Simulation summary

orthorhombic Fe5Co2 in Fmmm (biaxial ε∥ = +1.2% in (001) ∥ {110}_cubic) was studied in GGA-PBE, where its cell parameter a equals 2.871 angstrom, its lattice constant b equals 4.078 angstrom and its c-axis lattice parameter equals 27.91 angstrom. Within GGA-PBEsol, Mg substituting for Sc (site 1 of 2) in Sc2InAlO6 in R3 (1 in 8) is found to have a cell parameter a of 5.236 angstrom, a c-axis lattice parameter of 13.81 angstrom, an average of the 6 shortest interatomic distances from the doping site of 2.117 angstrom and an atomic volume change ΔΩ/Ω0 of -0.462 %. Within GGA-PBE, rhombohedral ZnSiN2 in R-3m is found to have a cell parameter a of 2.844 angstrom, a c-axis lattice parameter of 15.09 angstrom, a theoretical density of 5.727 g/cc, a ⟨dNN⟩ of 2.003 angstrom and a shortest nearest-neighbor distance of 1.928 angstrom. Bi substituting for Se (Bi_Se) (site 3 of 4) in trigonal ordered In0.75Ga0.25Se in P3m1 (1-in-16 replacement) was studied in PBE+D3(BJ), where its cell parameter a equals 3.955 angstrom, its c-axis lattice parameter equals 17.00 angstrom, its average of the 3 shortest interatomic distances from the doping site equals 2.933 angstrom and its atomic volume change ΔΩ/Ω0 equals 1.536 %. tetragonal LuSi2NbO8 in I-4m2 was studied in GGA-PBEsol, where its cell parameter a equals 6.592 angstrom, its c-axis lattice parameter equals 5.926 angstrom, its theoretical density equals 5.829 g/cc, its ⟨dNN⟩ equals 1.714 angstrom and its mean Nb–neighbor distance (8 nearest neighbors) equals 2.121 angstrom. Within GGA-PBEsol, tetragonal ordered Ta0.5Nb0.5Al3 in P4/mmm is found to have a cell parameter a of 3.823 angstrom and a c-axis lattice parameter of 8.532 angstrom. Within GGA-PBE, monoclinic ordered Sn0.25Ge0.125Si0.625 in Cm is found to have a cell parameter a of 8.149 angstrom, a lattice constant b of 8.214 angstrom and a c-axis lattice parameter of 5.805 angstrom. A 2D sheet of HfSn2S5Se was studied in GGA-PBE, where its cell parameter a equals 3.707 angstrom, its lattice constant b equals 19.37 angstrom, its ⟨dNN⟩ equals 2.581 angstrom, its vertical distance between the top and bottom atoms equals 3.101 angstrom and its mean S–neighbor distance (3 nearest neighbors) equals 2.594 angstrom. Within r²SCAN, B substituting for Ga (B_Ga) in zincblende GaAs (1-in-16 replacement) is found to have a cell parameter a of 5.614 angstrom, an average of the 4 shortest interatomic distances from the doping site of 2.158 angstrom and an atomic volume change ΔΩ/Ω0 of -2.917 %. Within GGA-PBEsol, Hf substituting for Zr (Hf_Zr) in tetragonal ZrCuSiAs in P4/nmm (1-in-8 replacement) is found to have a cell parameter a of 3.638 angstrom, a c-axis lattice parameter of 9.497 angstrom, an average of the 8 shortest interatomic distances from the doping site of 2.756 angstrom and an atomic volume change ΔΩ/Ω0 of -0.199 %. Within r²SCAN, C substituting for N (C_N) (next to 3 Ta and 3 W) in trigonal TiTaWN3 in P3m1 (1-in-12 replacement) is found to have a cell parameter a of 2.899 angstrom, a c-axis lattice parameter of 8.500 angstrom, an average of the 6 shortest interatomic distances from the doping site of 2.209 angstrom and an atomic volume change ΔΩ/Ω0 of 0.394 %. P substituting for S (P_S) in rhombohedral CdZnSSe in R3m (14.3% P doping) was studied in GGA-PBE, where its cell parameter a equals 4.063 angstrom, its c-axis lattice parameter equals 20.67 angstrom, its average of the 4 shortest interatomic distances from the doping site equals 2.386 angstrom and its atomic volume change ΔΩ/Ω0 equals -0.419 %. Within GGA-PBEsol, Sb substituting for Te (Sb_Te) (site 1 of 3) in monoclinic Pb6SeTe5 in P2/m (1-in-10 replacement) is found to have a cell parameter a of 7.750 angstrom, a lattice constant b of 4.486 angstrom, a c-axis lattice parameter of 11.09 angstrom, an average of the 6 shortest interatomic distances from the doping site of 3.142 angstrom and an atomic volume change ΔΩ/Ω0 of -1.010 %. trigonal Ga4Te2SeS in P3m1 was studied in PBE+D3(BJ), where its cell parameter a equals 3.904 angstrom and its c-axis lattice parameter equals 16.11 angstrom. Within GGA-PBE, BaGaGeH in Cm (under +4.5% of biaxial strain in the (11-20) plane) is found to have a cell parameter a of 7.917 angstrom, a lattice constant b of 4.313 angstrom and a c-axis lattice parameter of 5.465 angstrom. Zr substituting for La (Zr_La) in hexagonal LaIr3Ge2 in P6/mmm (1-in-6 replacement) was studied in GGA-PBEsol, where its cell parameter a equals 5.590 angstrom, its c-axis lattice parameter equals 3.826 angstrom, its average of the 20 shortest interatomic distances from the doping site equals 3.366 angstrom and its atomic volume change ΔΩ/Ω0 equals -0.777 %.